Task: estimate the r²SCAN result for InPb (space group P6̄m2, No. 187).
Answer: magnetic moment 0.00 μB per atom

Q: What does r²SCAN give for TlNb₃S₆ (space group P6̄2m, No. 189)?
A: The magnetic moment is 0.00 μB per atom.

Q: What does GGA-PBE give for PtSiO₄ (space group Cmcm, No. 63)?
A: The magnetic moment is 0.00 μB per atom.

Q: What does r²SCAN give for LiIn₂Ga (space group P4/mmm, No. 123)?
A: The magnetic moment is 0.00 μB per atom.